First-principles data

Calculations on HfNbTaTiC4 (space group P-1) with r2SCAN+SOC (remark: doubtful: it includes the strain energy of another functional's geometry) yield a mixing energy relative to HfNbTi2C4 and HfNbTa2C4 in the C2/m structure of -17.62 meV atom⁻¹.